When CaHI (space group P63/mmc) is calculated with GGA-PBE, the formation energy is -1.08 eV atom⁻¹. When tetragonal Ni$_{3}$Co$_{3}$Fe$_{2}$ (space group P-4m2) is calculated with RPBE (remark: doubtful: it includes the strain energy of another functional's geometry), the formation energy is -0.05 eV atom⁻¹. We ran GGA-PBE on cubic ZnSn$_{3}$O$_{4}$ (space group Pm-3m) and found that its formation energy is -0.81 eV atom⁻¹. We ran MACE-MPA-0 (machine-learned potential) on rock-salt ScS (space group Fm-3m) and found that its formation energy is -1.88 eV atom⁻¹. When ScS (Fm-3m) is measured, the formation enthalpy is -413 kJ/mol, or -2.14 eV/atom (NaCl type, 298 K).